Within RPBE//rev-vdW-DF2, the N* adlayer on a tetragonal MoSi2(110) slab (Mo/Si termination) (surface cell area 1.25 nm²) (remark: not checked against measurements) is found to have a mean formation energy per adsorbate (0.8 per nm², against N2(g)) of -0.88 eV and a mean formation energy per adsorbate (2.4 per nm², against N2(g)) of -0.76 eV.

a layer of adsorbed NH2 on aluminum-terminated RuAl (100) (surface cell area 1.07 nm²) was studied in RPBE//rev-vdW-DF2 (remark: not checked against measurements; the surface itself rearranges), where its mean formation energy per adsorbate (9.3 per nm², against NH3(g) and H2(g)) equals -0.41 eV, its mean formation energy per adsorbate (11.2 per nm², against NH3(g) and H2(g)) equals -0.25 eV, its mean formation energy per adsorbate (13.0 per nm², against NH3(g) and H2(g)) equals 0.10 eV and its mean formation energy per adsorbate (14.0 per nm², against NH3(g) and H2(g)) equals 0.28 eV.

C adlayer on the Si-terminated NbSi2(10-12) surface (surface cell area 1.53 nm²) was studied in rev-vdW-DF2 (remark: not checked against measurements), where its mean formation energy per adsorbate (0.7 per nm², against CH4(g) and H2(g)) equals 1.77 eV.

Within rev-vdW-DF2, an adlayer of N(CH3)2 on Si/Ti-terminated C54-TiSi2(131) (axes a < b < c) (1.11 nm² cell) (remark: not checked against measurements; the surface itself rearranges; a forced packing, past saturation) is found to have a mean formation energy per adsorbate (7.2 per nm², against CH4(g), NH3(g) and H2(g)) of 2.23 eV.

a layer of adsorbed OH on aluminum-terminated Al3Ta (110) (surface cell area 1.4 nm²) was studied in optB88-vdW//rev-vdW-DF2 (remark: not checked against measurements; the surface itself rearranges; may be far too high, as forms that rebuild the surface were set aside), where its mean formation energy per adsorbate (12.9 per nm², against H2O(g) and H2(g)) equals -1.59 eV.

an adlayer of Me-amd on Al-terminated θ-CuAl2(001) (1.46 nm² cell, Me-amd: N,N'-dimethylacetamidinate) was studied in RPBE//rev-vdW-DF2 (remark: not checked against measurements), where its mean formation energy per adsorbate (0.7 per nm², against CH4(g), NH3(g) and H2(g)) equals 4.07 eV, its mean formation energy per adsorbate (1.4 per nm², against CH4(g), NH3(g) and H2(g)) equals 4.35 eV, its mean formation energy per adsorbate (2.1 per nm², against CH4(g), NH3(g) and H2(g)) equals 4.28 eV, its mean formation energy per adsorbate (2.7 per nm², against CH4(g), NH3(g) and H2(g)) equals 4.41 eV and its mean formation energy per adsorbate (3.4 per nm², against CH4(g), NH3(g) and H2(g)) equals 4.97 eV.

Within optB88-vdW//rev-vdW-DF2, atomic silicon on Ni-terminated delta-Ni2Si(100) (axes b < a < c) (surface cell area 1.05 nm²) (remark: not checked against measurements; the surface itself rearranges) is found to have a mean formation energy per adsorbate (19.1 per nm², against SiH4(g) and H2(g)) of -0.12 eV.

atomic phosphorus overlayer on the ruthenium (0001) surface (surface cell area 1.02 nm²) was studied in RPBE//rev-vdW-DF2 (remark: at best metastable in rev-vdW-DF2; a forced packing, past saturation), where its mean formation energy per adsorbate (16.7 per nm², against PH3(g) and H2(g)) equals -0.57 eV and its mean formation energy per adsorbate (17.7 per nm², against PH3(g) and H2(g)) equals -0.46 eV.

the copper (111) surface with adsorbed CH (surface cell area 0.9 nm²) was studied in optB88-vdW//rev-vdW-DF2 (remark: the surface itself rearranges; at best metastable in rev-vdW-DF2), where its mean formation energy per adsorbate (8.9 per nm², against CH4(g) and H2(g)) equals 2.53 eV.

a layer of adsorbed C2H5C5H4 on a Rh(211) slab (surface cell area 1.07 nm²) was studied in optB88-vdW//rev-vdW-DF2 (remark: not checked against measurements), where its mean formation energy per adsorbate (0.9 per nm², against CH4(g) and H2(g)) equals 4.45 eV, its mean formation energy per adsorbate (1.9 per nm², against CH4(g) and H2(g)) equals 4.49 eV, its mean formation energy per adsorbate (2.8 per nm², against CH4(g) and H2(g)) equals 4.81 eV and its mean formation energy per adsorbate (3.7 per nm², against CH4(g) and H2(g)) equals 5.44 eV.

CH adsorbed on Ni/Si-terminated NiSi(111) (surface cell area 1.16 nm²) was studied in RPBE//rev-vdW-DF2 (remark: not checked against measurements), where its mean formation energy per adsorbate (0.9 per nm², against CH4(g) and H2(g)) equals 1.30 eV, its mean formation energy per adsorbate (3.5 per nm², against CH4(g) and H2(g)) equals 1.45 eV and its mean formation energy per adsorbate (5.2 per nm², against CH4(g) and H2(g)) equals 1.46 eV.

a layer of adsorbed CH3C on aluminum-terminated Al3Ti (110) (surface cell area 1.4 nm²) was studied in RPBE//rev-vdW-DF2 (remark: not checked against measurements), where its mean formation energy per adsorbate (0.7 per nm², against CH4(g) and H2(g)) equals 2.59 eV, its mean formation energy per adsorbate (2.9 per nm², against CH4(g) and H2(g)) equals 2.64 eV, its mean formation energy per adsorbate (4.3 per nm², against CH4(g) and H2(g)) equals 2.69 eV and its mean formation energy per adsorbate (5.0 per nm², against CH4(g) and H2(g)) equals 2.82 eV.

Within r²SCAN+rVV10//rev-vdW-DF2, a layer of adsorbed N atoms on Si-terminated ZrSi2(021) (c < a < b setting) (surface cell area 0.92 nm²) (remark: not checked against measurements; the surface itself rearranges) is found to have a mean formation energy per adsorbate (17.5 per nm², against N2(g)) of -1.23 eV and a mean formation energy per adsorbate (18.6 per nm², against N2(g)) of -1.23 eV.

an adlayer of CoCp on Al/Co-terminated CoAl(110) (surface cell area 0.91 nm²) was studied in RPBE//rev-vdW-DF2 (remark: not checked against measurements; may include the slab's own magnetism; the program warned about an electronic state), where its mean formation energy per adsorbate (2.2 per nm², against Co(s), CH4(g) and H2(g)) equals 6.16 eV.

an adlayer of TaCp on Si-terminated TaSi2(10-12) (surface cell area 2.04 nm²) was studied in r²SCAN+rVV10//rev-vdW-DF2 (remark: not checked against measurements; a forced packing, past saturation), where its mean formation energy per adsorbate (3.9 per nm², against Ta(s), CH4(g) and H2(g)) equals 5.05 eV.

an adlayer of EtCp on Co/Si-terminated CoSi(100) (1.56 nm² cell) was studied in RPBE//rev-vdW-DF2 (remark: not checked against measurements; lies above a mixture of thinner and denser layers in rev-vdW-DF2), where its mean formation energy per adsorbate (3.2 per nm², against CH4(g) and H2(g)) equals 8.59 eV.

H adlayer on the Si-terminated NiSi2(111) surface (surface cell area 1.15 nm²) was studied in rev-vdW-DF2 (remark: not checked against measurements; the surface itself rearranges), where its mean formation energy per adsorbate (15.6 per nm², against H2(g)) equals -0.05 eV, its mean formation energy per adsorbate (18.2 per nm², against H2(g)) equals -0.01 eV and its mean formation energy per adsorbate (23.4 per nm², against H2(g)) equals 0.09 eV.

Within r²SCAN+rVV10//rev-vdW-DF2, an adlayer of atomic Si on Si-terminated PtSi(011) (axes b < a < c) (surface cell area 1.58 nm²) (remark: not checked against measurements; the surface itself rearranges; lies above a mixture of thinner and denser layers in rev-vdW-DF2) is found to have a mean formation energy per adsorbate (7.6 per nm², against SiH4(g) and H2(g)) of -0.07 eV.

an adlayer of atomic Cl on Co(0001) (0.85 nm² cell) was studied in optB88-vdW//rev-vdW-DF2 (remark: not checked against measurements), where its mean formation energy per adsorbate (9.4 per nm², against Cl2(g)) equals -2.08 eV, its mean formation energy per adsorbate (10.6 per nm², against Cl2(g)) equals -1.88 eV and its mean formation energy per adsorbate (14.1 per nm², against Cl2(g)) equals -1.17 eV.

surface-bound (CH3)3CN on the Si-terminated (112) plane of tetragonal-phase WSi2 (surface cell area 1.66 nm²) was studied in RPBE//rev-vdW-DF2 (remark: not checked against measurements; the surface itself rearranges), where its mean formation energy per adsorbate (3.6 per nm², against CH4(g), NH3(g) and H2(g)) equals 4.39 eV.

Within r²SCAN+rVV10//rev-vdW-DF2, a layer of adsorbed acetylacetonate ligands on the Al/Sc-terminated Al3Sc(111) surface (1.16 nm² cell, acac: acetylacetonate) (remark: not checked against measurements; may be too high, as it was run without spin) is found to have a mean formation energy per adsorbate (0.9 per nm², against CH4(g), H2O(g) and H2(g)) of 3.49 eV, a mean formation energy per adsorbate (1.7 per nm², against CH4(g), H2O(g) and H2(g)) of 3.48 eV and a mean formation energy per adsorbate (2.6 per nm², against CH4(g), H2O(g) and H2(g)) of 3.61 eV.

Within RPBE//rev-vdW-DF2, adsorbed N atoms on γ-TiAl(110) with Al termination (surface cell area 1.37 nm²) (remark: not checked against measurements; lies above a mixture of thinner and denser layers in rev-vdW-DF2) is found to have a mean formation energy per adsorbate (4.4 per nm², against N2(g)) of -1.25 eV.

Within optB88-vdW//rev-vdW-DF2, F adlayer on CsCl-type RuSi (110) with a mixed Ru–Si termination (surface cell area 0.97 nm²) (remark: not checked against measurements; the surface itself rearranges; may be far too high, as forms that rebuild the surface were set aside) is found to have a mean formation energy per adsorbate (16.5 per nm², against F2(g)) of -3.39 eV.

Cl adlayer on the Si-terminated Mo5Si3(110) surface (surface cell area 1.01 nm²) was studied in r²SCAN+rVV10//rev-vdW-DF2 (remark: not checked against measurements; the surface itself rearranges), where its mean formation energy per adsorbate (14.9 per nm², against Cl2(g)) equals -1.18 eV.